Computed values

compound	symmetry	theory	largest linear electro-optic coefficient [pm/V]	max. electro-optic FOM (n³r) [pm/V]	maximum n³r/ε with ε along the applied field [pm/V]
hexagonal CsAlF4	P-62m, No. 189	r2SCAN	1.48	4.37	0.77